crystal; case; theory; lattice constant a [Å]; lattice constant c [Å]; density [g/cm³]; mean distance to the nearest neighbour [Å]; shortest distance from In to its first shell of neighbours [Å]; longest distance from In to its first shell of neighbours [Å]; expt.
B82 Ni2In; 16 GPa; GGA-PBE; 4.194; 5.074; 9.977; 2.460; 2.421; 2.734; Ni2In (NiAs type, P63/mmc) at ambient pressure: a = 4.18, c = 5.15 Å (composition may deviate from nominal)